Calculated properties

r2SCAN predicts that YGe2 (I41/amd) (biaxial ε_∥ = -2%, (001) plane) has a volume of 21 Å3/atom.